First-principles data

Task: estimate the DD-RSH-CAM with spin-orbit coupling result for monoclinic CsTeO2F in No. 14.
Answer: calculated band-gap energy 7.0 eV

Q: What does BEEF-vdW give for hexagonal Pd2RuLa3Li3 in No. 189?
A: The calculated band-gap energy is 0.0 eV.

Q: What does TASK give for jadeite (NaAlSi2O6) in C2/c?
A: The calculated band-gap energy is 8.1 eV.

Task: estimate the HSE06 hybrid DFT result for CoGa3(BO3)4 in R32.
Answer: calculated band-gap energy 3.9 eV

Task: estimate the HSE06 hybrid DFT result for monoclinic ThSiSeS3 in No. 5.
Answer: calculated band-gap energy 2.7 eV

Q: What does DD-r²SCANH with spin-orbit coupling give for monoclinic Na3LuY2P6S18 in No. 4?
A: The calculated band-gap energy is 3.9 eV.

Task: estimate the HSE06 hybrid DFT result for monoclinic ZrMgHo2O6 in No. 14 (remark: 4f levels left out).
Answer: calculated band-gap energy 6.3 eV

Task: estimate the r2SCAN meta-GGA result for monoclinic Al6Mg9Na8SiP16 in No. 8.
Answer: calculated band-gap energy 2.2 eV

Task: estimate the r2SCAN meta-GGA result for tetragonal Zn5IrNi14N4 in No. 83.
Answer: calculated band-gap energy 0.0 eV

Q: What does HSE06 hybrid DFT give for trigonal GaSc2SiSe4 in No. 164?
A: The calculated band-gap energy is 1.2 eV.

Q: What does r2SCAN meta-GGA give for monoclinic Sn2K2O3 in No. 12?
A: The calculated band-gap energy is 1.5 eV.

Task: estimate the r2SCAN meta-GGA result for monoclinic Zr8GeSi7 in No. 6.
Answer: calculated band-gap energy 0.0 eV